Compound; Space group; Case; Theory; Remark; Result
Cu2MgSnTe4; I-42m; antimony replacing tin (Sb_{Sn}); r2SCAN+rVV10 with HSE06 band edges; -; emission width at 300 K (electron capture at charge +1) 0.18 eV
pyrochlore indium germanate; -; (110) face, terminated by a half layer of O, with a half layer of InGe, a half layer of O and InGeO3 beneath; DFT-r2SCAN; -; outer atoms move out from slab middle (O) -0.08 Å
CuTiSn2S5; Cmc21; (021) face, S-terminated, with S and S beneath; r2SCAN+rVV10; -; work function 5.64 eV
MnGa2O4; Fd-3m; (100) surface, ending in half a plane of Mn over 2 O; r2SCAN+U; -; "filled surface states above valence top 0.15 eV; tensile surface stress averaged over directions 1.8 N/m"
ZrO2 (zirconia); Pca21; carbon replacing oxygen (C_{O}), crystallographic site 4a located at 0.13, 0.43, 0.36; DFT-HSE06; further charges may be stable; emission width at 300 K (electron capture at charge +3) 0.71 eV
CsAgF3; I4/mcm; (101) face, terminated by a half layer of CsF, with F beneath; DFT-r2SCAN; -; surface energy 0.47 J/m²
Ca3Cu2O4Br2; I4/mmm; (001) face, Br-terminated, with Ca beneath; r2SCAN+rVV10; -; outer atoms move out from slab middle (Br) 0.02 Å
YGe2; Cmcm; (111) face, terminated by a half layer of Ge, with Ge beneath; DFT-r2SCAN; -; surface energy 0.71 J/m²
La2MgPtO6; P21/c; (111) surface, ending in O over 3 O; DFT-r2SCAN; -; "filled surface states above valence top 0.36 eV; empty surface states below conduction bottom 1.69 eV; tensile surface stress averaged over directions 0.8 N/m"
HfZrO4 (HZO); Pc; yttrium–fluorine complex (Y_{Zr}–F_{O}), compositionally ordered alloy; DFT-HSE06; shallow levels aren't counted; "highest stable charge 1 e; lowest stable charge -2 e"
Cs(C2HO4)(C2H2O4)·2H2O; P-1; (-121) surface, ending in O over O and H; r2SCAN+rVV10; -; outer atoms move out from slab middle (O) -0.05 Å
CuAlTeS; Cc; copper on the aluminum site (Cu_{Al}); r2SCAN with HSE06 band edges; further charges may be stable; "unpaired electrons (charge 0) 0.00; unpaired electrons (charge -1) 1; unpaired electrons (charge -2) 0.00"
AlN (aluminum nitride); -; vacancy–beryllium complex (V_{Al}–Be_{Al}); PBE0; "Be_Al–v_Al(-4) may not be converged; Be_Al–v_Al can rearrange into a lower defect"; transition level above valence band (-3/-4) 4.15 eV
MgZnInCl5; C2/c; -; r2SCAN+rVV10; -; calculated least direct gap 3.66 eV
Ba2NiReO6; Fm-3m; (111) surface, ending in half a plane of Ni over BaO3; DFT-r2SCAN; -; tensile surface stress averaged over directions -0.8 N/m
ScIr3B2; P6/mmm; (11-21) face, terminated by a half layer of Ir, with ScIr2B2 beneath; DFT-r2SCAN; -; surface energy 1.97 J/m²
InBrF; C2/m; -; r2SCAN+rVV10; -; "exfoliation energy 9.1 meV/Å²; exfoliation energy 30 meV/atom; layer ionisation energy 7.18 eV; layer electron affinity 4.16 eV"
Ba3CaIr2O9; P-3m1; (10-10) surface, ending in half a plane of O over O; DFT-r2SCAN; -; work function 4.62 eV
LiB13C2; Imma; C vacancy; r2SCAN with HSE06 band edges; -; emission width at 300 K (hole capture at charge -2) 0.54 eV
SrBi2O4; C2/m; lead replacing bismuth (Pb_{Bi}), Wyck. 4i, x/a = 0.42, y/b = 0, z/c = 0.73; r2SCAN+rVV10 with HSE06 band edges; -; "unpaired electrons (charge +1) 0.00; unpaired electrons (charge 0) 1; unpaired electrons (charge -1) 0.00"
Zn4Ta2O9; P-3c1; (10-11) face, terminated by O (out of 3 O), with Zn (out of Zn2Ta), O, 2 O, ZnTa (out of Zn2Ta), 2 O (out of 3 O) and Zn2Ta beneath, from the bulk band edges; DFT-HSE06; -; ionization potential 7.86 eV
Te2O3F2; P-1; native tellurium interstitial (Te_{i}); r2SCAN+rVV10 with HSE06 band edges; further charges may be stable; "unpaired electrons (charge +6) 0.00; unpaired electrons (charge +4) 0.00; unpaired electrons (charge +2) 0.00; unpaired electrons (charge 0) 0.00; unpaired electrons (charge -1) 1; unpaired electrons (charge -2) 0.00"
orthorhombic yttrium fluoride; -; fluorine vacancy (V_{F}), crystallographic site 8d, x/a = 0.17, y/b = 0.56, z/c = 0.88; DFT-HSE06; further charges may be stable; "transition level above valence band (+1/0) 7.44 eV; transition level below conduction band (+1/0) 2.80 eV; transition level above valence band (0/-1) 8.31 eV; transition level below conduction band (0/-1) 1.94 eV"
KCrF3; C2/m; (021) surface, ending in 2 F over F; r2SCAN+U; -; tensile surface stress averaged over directions 0.2 N/m
LiCuO; I4/mmm; hydrogen interstitial defect (H_{i}); DFT-HSE06; -; "transition level above valence band (+1/0) 0.16 eV; transition level below conduction band (+1/0) 2.13 eV; transition level above valence band (0/-1) 1.44 eV; transition level below conduction band (0/-1) 0.85 eV"
LaYMn4Ge4; P4/mmm; (101) face, terminated by 2 Ge, with 2 Mn beneath; DFT-r2SCAN; -; moment within spheres of topmost atoms (Mn) 3.96 μB
GeTe2 (germanium ditelluride); C2/c; (100) face, Te-terminated, with Ge beneath; r2SCAN+rVV10; -; surface energy 0.18 J/m²
Sb(SO4)2; P-3m1; -; r2SCAN+rVV10; -; volume 13.2 Å³ per atom
InGa3N4; Cm; C on N's site, site 2a at 0.69 0 0.69, in equilibrium with the phases into which the crystal would decompose; r2SCAN with HSE06 band edges; further charges may be stable; "formation energy with Fermi level at valence band top (charge 0) 3.40 eV; formation energy with Fermi level at valence band top (charge -1) 4.00 eV"
Ag2NiScF7; Imm2; -; r2SCAN+U; -; "nearest neighbours (Ni–F) 1.97 Å; nearest neighbours (Sc–F) 2.00 Å; nearest neighbours (Ag–F) 2.35 Å"
Co3CdN; Pm-3m; (100) face, CoCd-terminated, with Co2N beneath and, on the other side, Co2N-terminated, with CoCd beneath; DFT-r2SCAN; -; "mean surface energy 1.54 J/m²; mean tensile surface stress averaged over directions 3.3 N/m"
CaF2; Fm-3m; Y on Ca's site next to interstitial H; DFT-HSE06; Y_Ca–H_i(+2) is lower with its parts further apart; binding energy (positive if they attract) (Y_Ca(+1) + H_i(+1) → Y_Ca–H_i(+2)) -0.60 eV